Computed values

ordered Mg0.375Zn0.625O (C2, monoclinic) | PBE | E_f: -1.88 eV atom⁻¹
4H-ZnS, +1.6% (0001) biaxial strain | PBEsol | cell parameter a: 3.847 angstrom | unit-cell edge length c: 12.27 angstrom | crystallographic density Dx: 4.115 g/cc | ⟨dNN⟩: 2.328 angstrom | min. Zn–1NN distance: 2.325 angstrom | maximum first-shell Zn–neighbour separation r_max: 2.342 angstrom [experimental value: unstrained ZnS (4H, P63mc): a = 3.82, c = 12.48 Å; unstrained ZnS (wurtzite, P63mc): density 4.102 g/cm³]
TiNiGe2Si2 (C2, monoclinic) | LDA | average DOS within approximately ±0.2 eV of the Fermi level: 0.511 states/eV per atom
HfCrC (Pnma, orthorhombic) | r²SCAN | average DOS within approximately ±0.4 eV of the Fermi level: 0.697 states/eV per atom
Ba2Fe4P3Br3 (Amm2, orthorhombic) | PET-OMat-S (machine-learned potential) | average volume per atom: 23.8 Å3/atom
MgZn5Se3Te3 (P3m1, trigonal) | WC | me*: 0.10 mₑ
IrAgCuIn (Pmmm, orthorhombic), -2.25% (001) biaxial strain | vdW-DF-C09 | average DOS within approximately ±0.2 eV of the Fermi level: 0.263 states/eV per atom | average Fermi velocity: 6.969 10⁵ m/s | strain energy: 13.54 meV per atom | mean in-plane normal stress in the tension-positive convention: -6.592 GPa
2H-CuInO2 (P63/mmc, hexagonal), (0001) plane strained biaxially by -3.6%, remaining dimensions unchanged | LDA | strain energy: 32.30 meV per atom | mean in-plane normal stress in the tension-positive convention: -11.74 GPa
Y2ScAlO6 (P4/mmm, tetragonal) | PBE | me*: 0.49 mₑ
Zn2SbBr (P3m1, trigonal) | vdW-DF-cx | average DOS within approximately ±0.2 eV of the Fermi level: 0.159 states/eV per atom | average Fermi velocity: 3.590 10⁵ m/s
LaMn2Ge2 (I4/mmm), no spin | revPBE (remark: doubtful: it includes the strain energy of another functional's geometry) | ΔE vs. FM start: 403.8 meV per Mn atom
GePbCSn (P3m1, trigonal) | r²SCAN | average DOS within approximately ±0.2 eV of the Fermi level: 0.241 states/eV per atom
β-Bi2Pd | LDA | min. optical phonon freq. at Γ (imag. as negative): 45.37 cm^-1
TiFeIr2B2 (Amm2) | PBE | magnetic moment per atom: 0.06 μB per atom
Sb5Al2P2As5 (R3m) | MACE-MPA-0 (machine-learned potential) | average volume per atom: 31.3 Å3/atom
cubic SrTiO3, (001) plane strained biaxially by +1.6%, remaining dimensions unchanged | HSE06 | theoretical band gap: 3.14 eV [experimental value: unstrained SrTiO3 (Pm-3m): band gap 3.2 eV (bulk)]
Ta4NbWCN5 (Pm) | TPSS | average DOS within approximately ±0.4 eV of the Fermi level: 0.144 states/eV per atom
InGa2AlO6 (R3, rhombohedral) | HSE06@PBE | theoretical smallest direct gap: 4.517 eV
GeSi2 (Cm, monoclinic), +1.5% (001) biaxial strain | HSE06@PBE | theoretical smallest direct gap: 1.108 eV
BaSrNF (R3m, rhombohedral) | PBE (remark: doubtful: it includes the strain energy of another functional's geometry) | E_f: -1.75 eV atom⁻¹
ordered Sc0.5In0.5N (C2/m, monoclinic) | PBEsol (remark: doubtful) | me*: 0.41 mₑ
MgSnP2 (P3m1, trigonal) | PBE (remark: doubtful) | elastic stiffness constant C44: 17.74 GPa | Poisson's ratio (Voigt–Reuss–Hill average): 0.317 | longitudinal sound speed in the polycrystalline material: 4.940 km s⁻¹ | polycrystalline transverse sound velocity: 2.557 km s⁻¹ | elastic Debye temperature θD: 288.9 K
TiVRe (Imma) | PET-OMAD-S (machine-learned potential) (remark: without LO-TO splitting) | ω_max(Γ): 396 cm^-1
AgPd2FeO4 (C2/m, monoclinic), -3% (001) biaxial strain | CHGNet 0.3.0 (machine-learned potential) | average volume per atom: 13.9 Å3/atom